According to HSE06, a substitutional magnesium impurity at the germanium site in alpha-quartz GeO2 has a classical barrier for nonradiative electron capture in the -1 charge state of 0.48 eV and a photoluminescence peak energy for radiative recombination of a conduction-band electron with the defect in charge state -1 of 1.54 eV.